Computed values

hexagonal Au2Fe3Ho (#191), on the lattice of HoFe3Cu2 by PBEsol+SOC → DOS within ~0.2 eV of E_F 1.672 states/eV per atom, maximum local spin moment 3.433 Bohr magnetons, largest orbital moment magnitude on any atom 4.155 Bohr magnetons
cubic Fe4HfZr (#216) by PET-OMat-S (machine-learned potential) → formation energy from the elements -0.3 eV/atom
K2MgCl2I2 (I4/mmm), at 0.5 GPa by GW (G₀W₀@PBEsol) → energy at which optical absorption first reaches 10 per micrometre 7.180 eV, reflectance at 589 nm 7.047 %, RI at 589 nm 1.723, 589 nm extinction coefficient 0.000, RI at 193 nm 2.097, 193 nm extinction coefficient 0.074
Y4CGe2 (I4/mmm) by SCAN+rVV10 → DOS within ~0.2 eV of E_F 0.099 states/eV per atom
tetragonal Al2CoIr2MoTi2 (#115) by DFT-PBEsol → compression modulus 218 GPa
CrTiH5 (Immm) by hybrid DFT (HSE06) → DOS within ~0.2 eV of E_F 0.149 states/eV per atom, maximum local spin moment 2.704 Bohr magnetons
trigonal Au2BiInNi (#156) by DFT (r2SCAN) → DOS within ~0.2 eV of E_F 0.500 states/eV per atom
urea (CH4N2O) (P-421m), at 4 GPa by rVV10 → min. optical phonon freq. at Γ (imag. as negative) -41.11 cm⁻¹
monoclinic C26H12F2N2O4 (#14), at 0.5 GPa by HSE06+D3 → calculated E_g (direct) 2.461 eV
monoclinic AgCoNiSb4 (#12) by TM → DOS within ~0.4 eV of E_F 0.548 states/eV per atom
hexagonal Ba2CoPtSb2 (#187) by optB86b-vdW+SOC → magnetization M 0.3 μB per atom
tetragonal As2GePb (#122), at 2 GPa by DFT (LDA) → calculated band gap 0.0 eV